DFT results

Q: What does DFT-r2SCAN give for a neutral V_Sc center (next to 1 Cu, 4 Ir, 3 Mg and 6 Sc) in rhombohedral MgSc4Ir2Cu (R-3m) (32-site supercell)?
A: The mean outward displacement of first-shell atoms from the defect site is -0.247 angstrom and the maximum host-atom displacement is 1.279 angstrom.

Q: What does DFT-HSE06 give for the (100) face of CrB-type molybdenum monoboride (t_film = 4.7 Å)?
A: The workfunction is 4.21 eV.

Task: estimate the PBEsol+DMFT result for the (110) face of cubic VRhSb (F-43m) (t_film = 6.4 Å).
Answer: largest local d moment surviving at long times in the paramagnet 1.920 Bohr magnetons, largest instantaneous d-shell magnetic moment 2.582 Bohr magnetons and effective mass enhancement 3.063

Task: estimate the DFT-PBEsol result for a neutral V_Sn center (site 3 of 5) in orthorhombic SiSn (Imm2) (30-site supercell).
Answer: calculated energy of the lowest unoccupied state relative to the highest occupied state 0.000 eV

Task: estimate the r²SCAN+SOC result for a neutral Mg_In center in trigonal Mg3La3AuIn2 (P31m) (27-atom supercell, referenced to the pure elements).
Answer: ΔEf 1.59 eV

Task: estimate the DFT-r2SCAN result for a Mn_Cu center in orthorhombic CuSbTe (Pnma) (1 out of 8) (remark: doubtful: the moment doesn't fit the electron count, so bands are partly filled on this k-mesh).
Answer: net μ_spin per cell 4.556 Bohr magnetons and maximum local spin moment 4.317 Bohr magnetons

Task: estimate the DFT-HSE06 result for the (11-20) surface of RbLi2InCl6 (R-3) (9.6 Å film).
Answer: average nearest-neighbor distance ⟨dNN⟩ 2.466 angstrom, slab thickness between the outermost nuclei 9.201 angstrom and shortest interatomic distance d_min 2.266 angstrom

Q: What does HISS give for the (311) surface of L12 PdCu3 (Pm-3m) (4.4 Å film) (remark: doubtful)?
A: The workfunction is 4.60 eV.